Within rev-vdW-DF2//r2SCAN+rVV10, the etch step (*Si)3SiI + HI(g) → (*Si)2SiI2 + *SiH (HI breaking the Si-Si back bond) on Si(111):H (1 H per top Si) (1.15 nm² cell) (remark: not checked against measurements) is found to have an adsorption energy ΔE_ads of the unreacted species (more negative = more strongly bound) of -0.23 eV and an E_rxn (product minus isolated reactants) of 0.62 eV.

Within r2SCAN meta-GGA, Se_As substitutional defect at a 90° Shockley partial with Ga core in As1 Ga1 (F-43m) (Burgers vector 1/6⟨112⟩, line along ⟨110⟩, glide plane (111), core structure: glide set, with the double-period reconstruction, one defect per 16.0 Å of line) is found to have a nearest-neighbour distance of Se in the bulk, charge state +1 of 2.56 angstrom and a Löwdin atomic charge on Se in the bulk (q = +1) of 0.00 e.

MgZnO2:Nb (space group Pmc2₁) with Nb substituting 12.5% of Mg, [Nb_Mg] = 2.6×10²¹ cm⁻³ (ordered alloy, periodic array of neutral dopants, at the undoped r2SCAN lattice, no spin-orbit coupling) was studied in TASK on r2SCAN geometries (remark: the same calculation in HSE06 missed its lab check), where its calculated change in Eg on adding as many electrons to the undoped host in jellium equals -0.184 eV, its shift of the absorption edge to higher energy in the dopant-free host with the same number of extra electrons in jellium equals 1.350 eV, its m*_opt (undoped host + jellium, same electron concentration) equals 0.593 mₑ and its Drude plasma frequency of the pristine host with the same electron concentration and a uniform compensating background equals 2.48 eV.

Within rev-vdW-DF2//r2SCAN+rVV10, the etch step (*Ge)3GeBr + H2O(g) → (*Ge)3Ge(OH) + HBr(g) (H2O replacing Br) on Ge(111), with one Br on each top Ge atom (1.25 nm² cell) (remark: r2SCAN+rVV10 missed its lab check on barriers) is found to have a ΔE‡ relative to the adsorbed state of 1.24 eV, a ΔETS (relative to the separated reactants) of 1.12 eV, a reverse activation barrier relative to the adsorbed products of 0.75 eV and an overall barrier including desorption (largest rise from any state to a later one) of 1.24 eV.

Within r2SCAN molecular dynamics, one impact of a neutral 35 eV Ar atom on reconstructed β-Si3N4(0001) surface, free of adsorbates (incident along the normal, aimed at a point 0.1 Å from the highest atom, which is N, on a line that passes 0.10 Å from N at the top and 1.47 Å from Si 0.6 Å below the top, slab at 0 K, at the moment of the greatest force on the projectile) (remark: one trajectory, not a mean) is found to have a total force on the impinging particle of 21.4 eV/Å, a separation between the projectile and its nearest N neighbour of 1.55 angstrom and an E_kin of the projectile of 22.46 eV.

Titanium substituting for cadmium (Ti_Cd) in ordered Mg0.75Cd0.25Te (P-43m) (an ordered alloy) was studied in DD-RSH-CAM (remark: this method missed its lab check on levels), where its FWHM at 300 K of the luminescence from electron capture by a centre of charge +1 equals 0.32 eV.

the reaction Co(iPr-dad)2* → Co(CH3CH(CH3)NCHCNCH(CH3)CH3)(iPr-dad)* + H* on Co/Si-terminated CoSi(100) precovered with 1.9 N(CH3)2 per nm² (1.56 nm² cell, iPr-dad: 1,4-diisopropyl-1,4-diazabutadiene) was studied in harmonic transition-state theory on optB88-vdW//rev-vdW-DF2 (remark: the same calculation in rev-vdW-DF2 missed its lab check on clean surfaces' barriers; may be too fast, as any rise to the separated fragments isn't counted), where its log10 of the forward rate coefficient in s⁻¹ at 200 °C equals 11.5, its log10 of the forward rate coefficient in s⁻¹ at 300 °C equals 12.3 and its log10 of the forward rate coefficient in s⁻¹ at 400 °C equals 12.8.

The beryllium–lithium complex (Be_Ga–Li_Ga) in monoclinic Ga2O3 (charge 0, spin 1/2, on the Ga site with 4 O at a mean 1.84 Å and the Ga site with 4 O at a mean 1.84 Å, about C1 symmetry, nucleus: O with 1 Be at 1.65 Å and 2 Ga at 1.86 to 2.06 Å, 2.32 Å from the atom with the most spin) was studied in PBEsol on HSE06 geometries, where its a_iso(¹⁷O) equals -46.1 MHz, its anisotropic part b of the ¹⁷O hyperfine interaction (A∥ = a_iso + 2b) equals -54.3 MHz, its oxygen-17 quadrupole coupling constant (QCC) equals 1.69 MHz and its integrated spin magnetization in the atom's Voronoi volume equals 0.339 electrons.